DFT results

r2SCAN gives tetragonal CaZn$_{2}$Si$_{2}$ (space group P4/nmm, tetragonal) an average imaginary part of the interband relative permittivity (800–2500 nm) of 16.